Within r²SCAN+rVV10, C11H8F7N2O3PS [Pc, no. 7] is found to have a mean atoms-in-molecules (AIM) charge on F of -0.76 e.
Within r2SCAN meta-GGA, Zr2Pd2Zn3 [C2/m, no. 12] is found to have a mean atoms-in-molecules (AIM) charge on Zr of 1.57 e, a mean atoms-in-molecules (AIM) charge on Pd of -1.32 e and a mean atoms-in-molecules (AIM) charge on Zn of -0.17 e.
Within r²SCAN+rVV10, C6H4BrCu2N5 [Cc, no. 9] is found to have a mean atoms-in-molecules (AIM) charge on Cu of 0.67 e, a mean atoms-in-molecules (AIM) charge on C of 0.33 e, a mean atoms-in-molecules (AIM) charge on N of -0.63 e, a mean atoms-in-molecules (AIM) charge on H of 0.11 e and a mean atoms-in-molecules (AIM) charge on Br of -0.62 e.
Within r2SCAN meta-GGA, Ta5Nb4In2 [C2/m] is found to have a mean atoms-in-molecules (AIM) charge on Ta of 0.06 e, a mean atoms-in-molecules (AIM) charge on Nb of 0.23 e and a mean atoms-in-molecules (AIM) charge on In of -0.61 e.
SrCaSe2 [P4/mmm, no. 123] was studied in r²SCAN+rVV10, where its mean atoms-in-molecules (AIM) charge on Sr equals 1.49 e, its mean atoms-in-molecules (AIM) charge on Ca equals 1.52 e and its mean atoms-in-molecules (AIM) charge on Se equals -1.50 e.
Ni6AlB2 [Immm, no. 71] was studied in r2SCAN meta-GGA, where its mean atoms-in-molecules (AIM) charge on Ni equals -0.25 e, its mean atoms-in-molecules (AIM) charge on Al equals 2.06 e and its mean atoms-in-molecules (AIM) charge on B equals -0.29 e.
cubic Sr2ZnMoO6 was studied in r2SCAN meta-GGA, where its mean atoms-in-molecules (AIM) charge on Sr equals 1.66 e, its mean atoms-in-molecules (AIM) charge on Zn equals 1.41 e, its mean atoms-in-molecules (AIM) charge on Mo equals 2.86 e and its mean atoms-in-molecules (AIM) charge on O equals -1.26 e.
ScTaAl2 [P4/mmm, no. 123] was studied in r2SCAN meta-GGA, where its mean atoms-in-molecules (AIM) charge on Sc equals 1.15 e, its mean atoms-in-molecules (AIM) charge on Ta equals -0.28 e and its mean atoms-in-molecules (AIM) charge on Al equals -0.43 e.
Within r2SCAN meta-GGA, Zr6SnSb2 [P-62m, no. 189] is found to have a mean atoms-in-molecules (AIM) charge on Zr of 0.96 e, a mean atoms-in-molecules (AIM) charge on Sn of -2.01 e and a mean atoms-in-molecules (AIM) charge on Sb of -1.89 e.
Within r2SCAN meta-GGA, V2Co3Ni3 [Pmmm, no. 47] is found to have a mean atoms-in-molecules (AIM) charge on V of 1.12 e, a mean atoms-in-molecules (AIM) charge on Co of -0.30 e and a mean atoms-in-molecules (AIM) charge on Ni of -0.45 e.
Ba2La2MgTi3O12 [P-3, no. 147] was studied in r2SCAN meta-GGA, where its mean atoms-in-molecules (AIM) charge on Ba equals 1.57 e, its mean atoms-in-molecules (AIM) charge on La equals 2.15 e, its mean atoms-in-molecules (AIM) charge on Mg equals 1.75 e, its mean atoms-in-molecules (AIM) charge on Ti equals 2.32 e and its mean atoms-in-molecules (AIM) charge on O equals -1.35 e.
Within r²SCAN+rVV10, α-Pb2BiVO6 is found to have a mean atoms-in-molecules (AIM) charge on Pb of 1.41 e, a mean atoms-in-molecules (AIM) charge on Bi of 1.95 e, a mean atoms-in-molecules (AIM) charge on V of 2.22 e and a mean atoms-in-molecules (AIM) charge on O of -1.17 e.